Computed values

Formula; Space group; Case; Method; Surface energy per unit area [J/m2]
AgLi2P(0001) slab; P63/mmc; 15.2 Å slab; GGA-PBEsol; 0.49